Relaxed structures from a DFT study of these cases:
- an N vacancy with added 2 H near the interface of Al2O3 on GaN(0001)
- an N vacancy near the interface of Al2O3 on GaN(0001)

They can include metastable forms and reference structures, such as a clean host or a free molecule. Learned potentials proposed many of the starting structures, and made any amorphous part.

A periodic cell (Al52Ga75H6N74O79, charge +5), relaxed in r2SCAN:
286
Lattice="11.4785 0 0 -0.4415 11.47 0 -0.3313 -0.3754 23.6772" pbc="T T T"
N 2.543 3.972 0.009
N 10.945 4.738 0.007
N 7.808 5.464 0.006
N 0.805 10.122 0.003
N 8.724 2.455 0.098
N 4.762 6.238 0.144
N 6.921 8.542 0.134
N 3.896 9.366 0.148
N 6.53 0.165 0.217
N 0.34 1.668 0.162
N 1.717 7.035 0.214
N 9.141 10.921 0.243
N 10.027 7.821 0.407
Ga 5.15 1.473 0.638
Ga 2.164 2.179 0.639
Ga 7.324 3.707 0.639
Ga 1.217 5.17 0.618
Ga 9.534 5.853 0.642
Ga 0.419 8.395 0.641
Ga 10.472 2.973 0.68
Ga 4.308 4.444 0.697
Ga 6.551 6.734 0.738
Ga 3.553 7.576 0.713
Ga 2.558 10.636 0.699
Ga 8.278 0.742 0.816
Ga 8.572 9.187 0.79
Ga 5.644 9.836 0.786
Ga 10.951 11.337 0.753
Ga 10.029 7.766 2.526
N 2.107 2.185 2.648
N 1.234 5.22 2.644
N 9.591 5.938 2.643
N 5.178 1.427 2.653
N 10.502 2.945 2.689
N 7.389 3.715 2.668
N 4.302 4.478 2.696
N 6.536 6.777 2.721
N 3.471 7.558 2.724
N 0.379 8.318 2.689
N 5.646 9.844 2.745
N 2.533 10.604 2.692
N 10.947 11.352 2.723
N 8.285 0.677 2.763
N 8.702 9.099 2.757
Ga 1.705 7.009 2.869
Ga 10.94 4.714 3.21
Ga 6.501 0.18 3.333
Ga 3.433 0.923 3.308
Ga 0.358 1.68 3.302
Ga 8.714 2.471 3.318
Ga 5.635 3.195 3.305
Ga 2.562 3.943 3.297
Ga 7.829 5.477 3.321
Ga 4.78 6.239 3.312
Ga 3.873 9.368 3.327
Ga 0.795 10.108 3.347
Ga 6.946 8.555 3.378
Ga 9.174 10.88 3.375
H 9.981 7.99 4.553
H -0.089 6.126 4.859
N 11.096 5.194 5.183
N 6.504 0.186 5.295
N 3.425 0.908 5.284
N 0.354 1.704 5.296
N 8.724 2.479 5.298
N 5.639 3.22 5.281
N 2.553 3.953 5.288
N 7.861 5.506 5.291
N 4.76 6.265 5.286
N 6.939 8.586 5.335
N 3.848 9.356 5.296
N 0.788 10.107 5.316
N 9.173 10.893 5.34
N 10.005 7.866 5.555
Ga 4.333 4.474 5.948
Ga 11.366 -0.068 6.008
Ga 8.244 0.671 5.97
Ga 5.182 1.448 5.952
Ga 2.136 2.129 5.995
Ga 7.383 3.734 5.966
Ga 6.568 6.784 5.963
Ga 5.643 9.906 5.968
Ga 2.554 10.631 6.001
Ga 10.406 2.657 6.089
Ga 9.518 6.035 6.066
Ga 3.781 7.656 6.067
Ga 8.616 9.187 6.069
Ga 1.207 4.851 6.191
Ga 0.107 8.637 6.221
N 8.29 0.669 7.91
N 5.168 1.44 7.888
N 2.091 2.194 7.936
N 10.518 2.954 7.943
N 7.41 3.738 7.901
N 4.306 4.499 7.872
N 6.532 6.808 7.893
N 3.414 7.559 7.896
N 5.616 9.872 7.9
N 2.517 10.62 7.928
N -0.08 -0.104 7.951
N 1.21 5.229 8.005
N 9.59 6.012 7.959
N 0.334 8.309 8.016
N 8.741 9.101 7.976
Ga 5.635 3.214 8.53
Ga 4.782 6.262 8.543
Ga 6.502 0.2 8.584
Ga 3.432 0.923 8.618
Ga 8.699 2.444 8.595
Ga 2.613 3.935 8.629
Ga 7.809 5.513 8.622
Ga 1.68 7.045 8.626
Ga 6.948 8.612 8.578
Ga 3.856 9.388 8.593
Ga 9.181 10.892 8.646
Ga 0.365 1.653 8.694
Ga 10.86 4.744 8.668
Ga 10.009 7.78 8.685
Ga 0.801 10.121 8.713
N 5.631 3.245 10.435
N 4.777 6.313 10.432
N 6.484 0.245 10.507
N 3.393 0.913 10.547
N 8.742 2.446 10.499
N 2.605 3.964 10.541
N 6.975 8.66 10.482
N 3.844 9.369 10.496
N 0.342 1.63 10.646
N 10.87 4.734 10.587
N 7.805 5.529 10.553
N 1.694 7.021 10.561
N 10.055 7.748 10.588
N 0.791 10.017 10.625
N 9.214 10.888 10.565
Ga 7.386 3.711 11.092
Ga 4.389 4.543 11.117
Ga 1.226 5.207 11.053
Ga 6.504 6.864 11.137
Ga 3.49 7.585 11.127
Ga 5.627 9.925 11.106
Ga 8.265 0.665 11.227
Ga 5.145 1.512 11.194
Ga 10.47 2.914 11.206
Ga 8.754 9.116 11.162
Ga 2.128 2.194 11.254
Ga 9.523 6.014 11.347
Ga 0.331 8.229 11.312
Ga 2.536 10.605 11.264
Ga -0.523 11.27 11.376
H 8.283 0.592 12.753
O 4.765 1.944 12.944
O 7.318 3.341 12.887
O 4.822 4.786 12.922
O 1.096 5.038 12.857
O 6.595 7.399 12.876
O 3.908 7.515 12.901
O 5.322 10.025 12.896
O 9.079 8.966 12.964
O 1.821 2.451 13.056
O 10.391 3.01 13.108
O -0.252 10.725 13.144
O 2.544 10.821 13.11
O 9.035 6.126 13.165
O 0.228 7.843 13.171
Al 8.15 7.676 13.729
Al 5.606 3.294 13.773
Al 0.507 3.606 13.83
Al 5.305 8.418 13.848
Al 8.716 2.908 13.936
Al 4.075 6.07 13.927
Al 0.862 6.392 13.977
Al 4.147 10.935 13.976
Al 10.57 9.211 14.136
Al 1.139 11.111 14.38
Al 2.849 2.382 14.527
O 2.472 6.177 14.741
O 8.669 1.325 14.767
O -0.263 5.234 14.853
Al 9.363 5.734 14.95
O 6.965 8.641 14.886
O 5.556 0.501 15.018
O 4.124 3.591 14.984
O 4.259 9.45 14.988
O 5.086 6.872 15.098
O 9.629 7.626 15.126
O 3.083 0.713 15.2
O 6.674 2.987 15.23
O 8.974 4.035 15.213
O 0.7 9.557 15.238
O 0.457 0.758 15.278
O 9.45 10.27 15.264
Al 10.171 0.531 15.419
O 1.383 3.141 15.359
Al 7.043 1.183 15.611
O 7.557 5.978 15.7
Al 7.958 9.669 15.97
Al 6.504 7.341 16.165
Al 7.446 4.249 16.296
Al 4.52 0.86 16.507
Al 2.508 6.541 16.466
O 7.246 11.115 16.587
Al 0.644 2.056 16.67
Al 4.309 3.97 16.714
Al -0.07 5.19 16.65
O 0.775 6.731 16.725
Al 4.108 9.202 16.678
O 10.33 1.611 16.819
O 2.675 8.228 16.88
Al 0.955 8.896 16.864
O 9.793 5.837 17.011
Al 9.575 7.613 17.049
O 7.954 8.31 17.129
O 6.146 1.479 17.223
O 3.785 2.373 17.262
O 5.884 4.551 17.344
O 3.169 5.214 17.419
O 5.343 8.084 17.382
O 10.73 8.885 17.445
O 4 10.782 17.485
O 0.169 3.721 17.555
O 8.471 3.86 17.798
Al 9.449 2.457 18.05
Al 7.101 0.371 18.095
O 1.504 1.478 18.189
O 1.524 9.812 18.449
Al 9.05 5.369 18.732
O 8.468 1.159 18.776
Al 3.277 2.307 18.949
O 9.668 7.177 19.053
Al 5.059 7.677 19.074
Al 10.293 9.368 19.085
Al 1.546 -0.031 19.161
Al 5.864 4.633 19.159
O 5.91 10.774 19.269
O -0.626 11.072 19.257
Al 0.333 3.437 19.369
Al 2.887 5.35 19.359
O 4.615 6.009 19.436
O 1.594 6.649 19.419
Al 4.1 10.654 19.367
O 10.517 2.236 19.469
O 2.17 3.679 19.457
O 3.739 8.812 19.49
O 8.716 10.125 19.471
O 3.385 0.587 19.595
O 4.819 3.245 19.644
O 10.652 4.921 19.646
Al 1.919 8.452 19.631
Al 9.871 0.53 19.683
O 7.49 5.225 19.707
Al -0.242 6.698 19.877
Al 7.118 9.665 19.857
O 6.498 8.07 19.951
O 0.072 8.542 20.102
O 1.569 -0.286 21.119
O 0.522 3.527 21.311
O 2.986 5.189 21.313
O 3.983 10.631 21.334
O 9.348 0.653 21.42
O 6.703 2.012 21.355
O 3.432 2.266 21.545
Al 5.231 2.903 21.486
O 5.774 4.73 21.531
O 2.011 8.622 21.472
Al 3.161 0.45 21.63
O 8.898 3.842 21.564
Al 7.556 5.113 21.594
O 10.797 6.36 21.64
O 7.219 9.746 21.646
Al 2.242 3.618 21.74
Al 10.577 4.502 21.702
Al 0.463 9.596 21.709
O 8.01 6.9 21.776
O 4.821 7.624 21.752
O 10.02 9.239 21.833
Al 8.322 2.119 21.868
Al 4.467 5.878 21.928
Al 6.611 8.056 21.852
Al 3.656 8.994 21.932
Al 8.752 10.482 22.076
Al 9.6 7.526 22.18
H -0.008 1.271 22.816
H 6.231 -0.234 22.87
H 1.428 6.684 22.866
N 3.091 0.503 23.635
N 5.252 2.842 23.654

A periodic cell (Al52Ga75H6N74O79, charge +5), relaxed in r2SCAN:
286
Lattice="11.4785 0 0 -0.4415 11.47 0 -0.3313 -0.3754 23.6772" pbc="T T T"
N 2.538 3.982 0.033
N 10.939 4.759 0.043
N 7.842 5.477 0.032
N 0.798 10.098 0.028
N 8.729 2.447 0.103
N 6.535 0.164 0.224
N 0.337 1.677 0.168
N 4.764 6.244 0.156
N 6.957 8.543 0.16
N 3.908 9.365 0.164
N 1.695 7.046 0.274
N 10.032 7.818 0.32
N 9.147 10.886 0.28
Ga 5.155 1.474 0.636
Ga 2.161 2.18 0.644
Ga 7.341 3.717 0.636
Ga 10.467 2.992 0.701
Ga 4.312 4.447 0.702
Ga 1.204 5.174 0.665
Ga 9.566 5.947 0.71
Ga 6.564 6.736 0.74
Ga 3.54 7.576 0.721
Ga 0.335 8.379 0.715
Ga 2.552 10.626 0.695
Ga 8.29 0.727 0.819
Ga 8.663 9.096 0.846
Ga 5.67 9.829 0.787
Ga 10.954 11.341 0.753
N 5.178 1.428 2.657
N 2.108 2.187 2.653
N 10.5 2.949 2.689
N 7.387 3.712 2.665
N 4.303 4.481 2.7
N 1.22 5.222 2.703
N 9.609 5.947 2.687
N 6.539 6.781 2.734
N 3.473 7.557 2.738
N 0.381 8.326 2.74
N 2.539 10.611 2.697
N 10.944 11.365 2.727
N 8.283 0.675 2.77
N 8.736 9.069 2.81
N 5.646 9.848 2.757
Ga 1.702 7.01 2.893
Ga 10.078 7.73 3.11
Ga 6.502 0.186 3.331
Ga 3.433 0.929 3.301
Ga 0.352 1.692 3.308
Ga 8.719 2.474 3.316
Ga 5.636 3.198 3.296
Ga 2.563 3.946 3.3
Ga 10.932 4.71 3.318
Ga 7.834 5.469 3.31
Ga 4.785 6.241 3.308
Ga 3.869 9.366 3.316
Ga 0.797 10.132 3.327
Ga 6.951 8.565 3.357
Ga 9.172 10.878 3.353
H 9.106 7.994 5.015
N 10.041 7.616 5.176
N 6.506 0.188 5.303
N 3.414 0.898 5.29
N 0.349 1.706 5.3
N 8.721 2.487 5.297
N 5.625 3.216 5.278
N 2.558 3.963 5.29
N 10.947 4.717 5.305
N 7.848 5.499 5.289
N 4.773 6.269 5.29
N 6.939 8.599 5.347
N 3.821 9.354 5.303
N 0.742 10.117 5.316
N 9.176 10.926 5.344
Ga 5.172 1.45 5.937
Ga 7.374 3.728 5.944
Ga 4.326 4.476 5.937
Ga 11.362 -0.008 6.003
Ga 8.245 0.751 5.961
Ga 2.119 2.138 5.972
Ga 10.462 2.909 5.972
Ga 9.586 5.889 5.994
Ga 6.582 6.774 5.963
Ga -0.066 8.594 5.956
Ga 5.593 9.924 5.96
Ga 2.514 10.626 5.984
Ga 1.142 4.848 6.115
Ga 3.777 7.645 6.056
Ga 8.437 9.417 6.168
N 0.338 8.067 7.723
N 8.283 0.661 7.911
N 5.179 1.444 7.881
N 2.092 2.176 7.931
N 10.49 2.965 7.926
N 7.412 3.74 7.89
N 4.312 4.499 7.868
N 9.602 6.018 7.914
N 6.54 6.812 7.894
N 3.413 7.553 7.893
H 0.966 8.861 7.885
N 5.603 9.867 7.9
N 2.501 10.618 7.933
N -0.106 -0.049 7.959
N 1.21 5.159 7.966
N 8.758 9.117 7.982
Ga 5.648 3.224 8.523
Ga 4.795 6.253 8.537
Ga 6.503 0.199 8.583
Ga 3.464 0.962 8.613
Ga 8.712 2.45 8.574
Ga 2.619 3.916 8.604
Ga 10.853 4.731 8.649
Ga 7.826 5.511 8.597
Ga 1.726 6.898 8.585
Ga 10.003 7.757 8.638
Ga 6.928 8.6 8.588
Ga 3.845 9.372 8.603
Ga 0.323 1.755 8.674
Ga 9.178 10.929 8.679
Ga 0.842 10.54 8.867
N 5.633 3.247 10.429
N 4.781 6.313 10.426
N 6.48 0.242 10.505
N 3.391 0.91 10.544
N 8.738 2.446 10.491
N 2.606 3.965 10.525
N 7.815 5.536 10.534
N 1.689 7.019 10.514
N 10.069 7.764 10.538
N 6.981 8.664 10.481
N 3.843 9.367 10.501
N 0.341 1.64 10.641
N 10.868 4.744 10.576
N 9.213 10.899 10.584
N 0.791 10.046 10.655
Ga 1.222 5.2 11.045
Ga 7.39 3.716 11.083
Ga 4.389 4.541 11.113
Ga 6.509 6.858 11.134
Ga 3.491 7.577 11.12
Ga 5.631 9.927 11.115
Ga 8.251 0.682 11.235
Ga 5.152 1.518 11.194
Ga 10.46 2.927 11.206
Ga 8.761 9.117 11.155
Ga 2.128 2.202 11.254
Ga 9.529 6.019 11.335
Ga 0.334 8.22 11.284
Ga 2.568 10.607 11.298
Ga -0.107 -0.165 11.428
H 8.267 0.593 12.759
O 1.109 5.04 12.849
O 4.776 1.938 12.94
O 7.32 3.347 12.878
O 4.816 4.783 12.918
O 6.596 7.405 12.866
O 3.896 7.511 12.895
O 9.092 8.954 12.948
O 5.312 10.026 12.899
O 1.828 2.451 13.056
O 10.393 3.011 13.103
O 9.046 6.133 13.15
O 0.245 7.84 13.139
O 2.546 10.814 13.126
O -0.251 10.727 13.16
Al 8.151 7.676 13.728
Al 5.61 3.291 13.774
Al 0.509 3.61 13.833
Al 8.712 2.908 13.938
Al 4.071 6.068 13.928
Al 5.303 8.416 13.854
Al 0.871 6.393 13.972
Al 4.149 10.94 13.998
Al 10.568 9.2 14.149
Al 1.143 11.108 14.401
Al 2.849 2.38 14.54
O 2.473 6.177 14.748
O 8.677 1.322 14.763
O -0.252 5.233 14.844
Al 9.371 5.74 14.949
O 6.971 8.646 14.877
O 5.565 0.506 15.026
O 4.133 3.583 14.986
O 4.263 9.45 14.996
O 5.094 6.878 15.082
O 9.647 7.633 15.112
O 3.091 0.705 15.198
O 6.692 2.986 15.222
O 8.987 4.038 15.204
O 0.7 9.544 15.237
O 0.459 0.751 15.288
O 9.446 10.266 15.257
Al 10.17 0.525 15.43
O 1.382 3.133 15.359
Al 7.055 1.183 15.62
O 7.558 5.978 15.667
Al 7.959 9.666 15.976
Al 6.511 7.339 16.161
Al 7.459 4.251 16.292
Al 4.534 0.86 16.523
Al 2.499 6.534 16.48
O 7.259 11.118 16.594
Al 0.643 2.048 16.683
Al 4.321 3.968 16.721
Al -0.076 5.177 16.652
O 0.769 6.713 16.741
Al 4.108 9.198 16.689
O 10.328 1.596 16.829
O 2.67 8.226 16.872
Al 0.958 8.908 16.879
O 9.785 5.837 16.986
Al 9.588 7.613 17.062
O 7.957 8.292 17.113
O 6.16 1.481 17.228
O 3.794 2.37 17.264
O 5.899 4.551 17.341
O 3.182 5.209 17.416
O 5.345 8.075 17.377
O 10.732 8.897 17.446
O 0.163 3.701 17.547
O 4.007 10.782 17.49
O 8.483 3.857 17.788
Al 7.115 0.375 18.108
Al 9.464 2.458 18.063
O 1.519 1.457 18.18
O 1.533 9.812 18.453
Al 9.055 5.365 18.73
O 8.473 1.172 18.793
Al 3.273 2.305 18.953
O 9.677 7.18 19.033
Al 5.07 7.678 19.078
Al 10.295 9.363 19.1
Al 1.55 -0.037 19.175
Al 5.875 4.633 19.164
O 5.913 10.784 19.278
O -0.621 11.065 19.276
Al 0.328 3.454 19.381
O 2.165 3.678 19.445
Al 2.903 5.34 19.37
O 4.629 6.009 19.434
O 1.618 6.644 19.417
O 8.707 10.128 19.424
Al 4.106 10.654 19.38
O 10.535 2.228 19.478
O 3.746 8.812 19.483
O 3.391 0.588 19.605
O 4.817 3.252 19.647
O 10.662 4.927 19.596
Al 1.929 8.447 19.642
Al 9.873 0.521 19.695
O 7.502 5.215 19.708
Al -0.225 6.684 19.859
Al 7.123 9.675 19.87
O 6.502 8.082 19.954
O 0.086 8.525 20.095
O 1.578 -0.297 21.13
O 0.525 3.554 21.318
O 3.005 5.18 21.316
O 3.987 10.628 21.341
O 9.346 0.64 21.431
O 6.709 2.022 21.356
Al 5.234 2.91 21.495
O 5.787 4.736 21.542
O 2.022 8.618 21.481
Al 3.164 0.451 21.64
O 3.428 2.271 21.554
O 8.915 3.84 21.57
Al 7.573 5.115 21.611
O 10.807 6.347 21.609
Al 0.466 9.585 21.729
O 7.232 9.748 21.653
Al 2.241 3.626 21.769
Al 10.582 4.508 21.767
O 8.014 6.9 21.751
O 4.835 7.628 21.763
O 10.028 9.257 21.794
Al 8.329 2.116 21.876
Al 4.479 5.881 21.942
Al 6.628 8.058 21.87
Al 3.664 8.993 21.95
Al 9.612 7.527 22.14
Al 8.759 10.476 22.118
H -0.014 1.282 22.822
H 6.237 -0.236 22.877
H 1.373 6.698 22.925
N 3.092 0.502 23.642
N 5.258 2.846 23.657

A periodic cell (Al52Ga75H6N74O79, charge +3), relaxed in HSE06:
286
Lattice="11.4785 0 0 -0.4415 11.47 0 -0.3313 -0.3754 23.6772" pbc="T T T"
N 7.859 5.487 0.041
N 0.793 10.086 0.04
N 8.736 2.45 0.11
N 2.527 3.991 0.051
N 10.944 4.776 0.101
N 6.539 0.165 0.228
N 0.334 1.681 0.187
N 4.753 6.253 0.162
N 6.961 8.549 0.153
N 3.905 9.362 0.174
N 1.682 7.057 0.282
N 10.036 7.827 0.297
N 9.153 10.885 0.28
Ga 5.159 1.474 0.647
Ga 7.35 3.728 0.649
Ga 2.159 2.183 0.667
Ga 10.469 3 0.739
Ga 4.311 4.45 0.708
Ga 1.215 5.205 0.73
Ga 6.565 6.742 0.742
Ga 2.545 10.624 0.713
Ga 8.297 0.725 0.832
Ga 9.572 5.992 0.772
Ga 3.51 7.574 0.758
Ga 0.32 8.37 0.789
Ga 5.671 9.826 0.8
Ga 10.959 11.336 0.777
Ga 8.677 9.086 0.866
N 5.185 1.427 2.657
N 2.111 2.19 2.662
N 10.503 2.965 2.709
N 7.395 3.721 2.668
N 4.304 4.467 2.689
N 1.225 5.241 2.732
N 9.615 6.007 2.743
N 6.54 6.779 2.716
N 2.54 10.611 2.702
N 10.955 11.364 2.737
N 8.289 0.682 2.771
N 3.458 7.553 2.75
N 0.351 8.326 2.778
N 8.724 9.084 2.805
N 5.647 9.846 2.754
Ga 1.681 7.03 3.077
Ga 6.51 0.18 3.344
Ga 3.437 0.93 3.314
Ga 0.351 1.691 3.329
Ga 8.723 2.476 3.341
Ga 5.645 3.197 3.303
Ga 2.56 3.952 3.317
Ga 10.925 4.735 3.348
Ga 7.841 5.484 3.333
Ga 4.792 6.23 3.29
Ga 3.876 9.368 3.33
Ga 10.041 7.788 3.356
Ga 6.954 8.559 3.374
Ga 0.8 10.12 3.374
Ga 9.178 10.879 3.377
N 6.513 0.163 5.307
N 3.43 0.911 5.294
N 0.348 1.693 5.304
N 8.731 2.46 5.308
N 5.642 3.206 5.279
N 2.545 3.967 5.297
N 10.931 4.747 5.318
N 7.85 5.507 5.299
N 4.77 6.237 5.254
H 1.797 7.031 5.299
N 10.059 7.789 5.326
N 6.952 8.574 5.333
N 3.846 9.314 5.314
N 0.796 10.103 5.342
N 9.19 10.869 5.338
Ga 3.505 7.509 5.806
Ga 8.286 0.673 5.942
Ga 5.195 1.436 5.937
Ga 7.402 3.727 5.937
Ga 4.328 4.463 5.916
Ga 6.542 6.781 5.931
Ga 5.636 9.863 5.936
Ga 11.374 -0.058 5.992
Ga 2.11 2.153 5.96
Ga 10.477 2.927 5.969
Ga 9.593 6.009 5.973
Ga 8.706 9.099 5.965
Ga 2.56 10.619 5.97
Ga 1.158 4.988 6.06
Ga 0.149 8.497 6.072
N 3.288 7.364 7.73
H 3.185 8.367 7.837
N -0.054 -0.109 7.944
N 8.326 0.678 7.895
N 5.177 1.45 7.889
N 2.082 2.208 7.918
N 10.515 2.94 7.923
N 7.411 3.742 7.887
N 4.302 4.512 7.854
N 1.173 5.206 7.945
N 9.596 6.017 7.914
N 6.524 6.827 7.875
N 0.343 8.306 7.94
N 8.766 9.087 7.912
N 5.676 9.915 7.89
N 2.545 10.633 7.929
Ga 8.738 2.46 8.543
Ga 5.639 3.24 8.503
Ga 4.788 6.275 8.49
Ga 6.988 8.615 8.535
Ga 6.577 0.268 8.56
Ga 3.411 1 8.595
Ga 0.338 1.665 8.646
Ga 2.581 3.964 8.568
Ga 10.848 4.718 8.613
Ga 7.825 5.525 8.565
Ga 1.571 6.97 8.596
Ga 10.027 7.774 8.614
Ga 9.207 10.877 8.587
Ga 0.797 10.092 8.663
Ga 4.029 9.821 8.752
N 5.627 3.264 10.417
N 4.773 6.337 10.389
N 6.493 0.256 10.496
N 3.396 0.93 10.534
N 8.743 2.463 10.469
N 2.598 3.983 10.502
N 7.804 5.542 10.515
N 1.692 7.026 10.533
N 10.07 7.752 10.542
N 6.994 8.677 10.452
N 3.874 9.41 10.542
N 9.225 10.887 10.523
N 0.344 1.637 10.626
N 10.868 4.745 10.559
N 0.807 10.013 10.595
Ga 1.215 5.21 11.033
Ga 7.389 3.723 11.058
Ga 4.379 4.562 11.082
Ga 6.51 6.878 11.091
Ga 3.487 7.59 11.084
Ga 8.783 9.115 11.116
Ga 5.694 9.943 11.146
Ga 8.296 0.685 11.181
Ga 5.152 1.533 11.174
Ga 2.118 2.22 11.224
Ga 10.471 2.927 11.173
Ga 9.523 6.023 11.302
Ga 0.332 8.232 11.284
Ga 2.515 10.638 11.27
Ga -0.514 11.275 11.329
H 8.32 0.615 12.715
O 1.095 5.042 12.844
O 6.591 7.422 12.834
O 4.791 1.942 12.929
O 7.313 3.362 12.864
O 4.78 4.789 12.906
O 3.895 7.526 12.867
O 9.086 8.966 12.928
O 5.332 10.035 12.917
O 1.836 2.468 13.041
O 10.39 3.014 13.085
O 9.031 6.142 13.137
O -0.24 10.714 13.106
O 2.546 10.831 13.112
O 0.235 7.844 13.154
Al 8.148 7.685 13.691
Al 5.601 3.301 13.755
Al 0.504 3.604 13.812
Al 5.301 8.414 13.837
Al 8.709 2.913 13.908
Al 4.053 6.09 13.907
Al 0.849 6.386 13.967
Al 4.141 10.934 13.988
Al 10.57 9.208 14.105
Al 1.126 11.12 14.354
Al 2.841 2.388 14.53
O 8.664 1.332 14.746
O 2.459 6.197 14.742
O -0.275 5.229 14.834
Al 9.346 5.747 14.93
O 6.972 8.642 14.858
O 5.548 0.5 15.021
O 4.129 3.58 14.988
O 4.252 9.444 14.988
O 5.094 6.889 15.051
O 9.635 7.635 15.101
O 3.076 0.72 15.195
O 0.437 0.767 15.23
O 6.676 2.987 15.213
O 8.97 4.04 15.183
O 0.694 9.581 15.232
O 9.446 10.267 15.226
O 1.369 3.133 15.348
Al 10.156 0.524 15.395
Al 7.041 1.184 15.6
O 7.536 5.967 15.666
Al 7.967 9.659 15.948
Al 6.508 7.342 16.137
Al 7.457 4.242 16.286
Al 4.524 0.855 16.514
Al 2.461 6.517 16.485
Al -0.121 5.135 16.641
O 7.264 11.112 16.563
Al 0.634 2.02 16.66
Al 4.329 3.961 16.721
Al 4.086 9.182 16.679
O 10.328 1.542 16.823
O 0.752 6.632 16.78
O 2.63 8.223 16.851
Al 0.958 8.985 16.879
O 9.753 5.837 16.966
Al 9.594 7.616 17.04
O 7.959 8.293 17.089
O 6.161 1.461 17.212
O 3.805 2.367 17.275
O 5.905 4.531 17.352
O 3.199 5.211 17.407
O 5.332 8.063 17.359
O 10.739 8.902 17.44
O 0.101 3.644 17.521
O 3.994 10.772 17.477
O 8.495 3.843 17.773
Al 9.501 2.458 18.044
Al 7.133 0.365 18.082
O 1.516 1.427 18.15
O 1.533 9.824 18.457
Al 9.055 5.364 18.71
O 8.486 1.172 18.767
Al 3.273 2.311 18.959
O 9.681 7.201 19.012
Al 5.066 7.682 19.069
Al 10.283 9.338 19.109
Al 1.539 -0.035 19.186
Al 5.878 4.635 19.177
O 5.91 10.79 19.259
O -0.628 11.047 19.294
Al 0.311 3.473 19.377
O 2.145 3.678 19.407
Al 2.913 5.331 19.371
O 4.635 6.013 19.422
O 1.639 6.644 19.428
O 3.74 8.815 19.45
O 8.695 10.126 19.402
Al 4.097 10.654 19.368
O 10.544 2.219 19.48
O 10.683 4.952 19.504
O 3.386 0.593 19.603
Al 1.928 8.446 19.643
Al 9.866 0.515 19.688
O 4.804 3.268 19.661
O 7.516 5.202 19.705
Al -0.22 6.674 19.834
O 6.489 8.098 19.95
Al 7.116 9.686 19.873
O 0.093 8.511 20.089
O 1.578 -0.298 21.133
O 0.522 3.602 21.314
O 3.026 5.159 21.307
O 3.977 10.623 21.33
O 9.33 0.638 21.421
O 6.723 2.072 21.352
Al 5.235 2.931 21.521
O 5.796 4.758 21.541
O 2.026 8.63 21.473
O 3.413 2.276 21.553
O 8.942 3.851 21.584
Al 7.588 5.121 21.627
O 10.785 6.328 21.58
O 7.238 9.753 21.647
Al 3.16 0.45 21.652
O 8.012 6.91 21.736
Al 0.468 9.584 21.747
Al 2.234 3.635 21.805
O 4.828 7.636 21.755
O 10.029 9.259 21.77
Al 8.337 2.128 21.892
Al 10.591 4.516 21.863
Al 6.627 8.065 21.877
Al 4.478 5.889 21.959
Al 3.658 8.998 21.975
Al 9.615 7.526 22.136
Al 8.763 10.476 22.126
H -0.023 1.284 22.845
H 6.245 -0.241 22.885
H 1.342 6.716 22.938
N 3.091 0.504 23.647
N 5.261 2.852 23.652
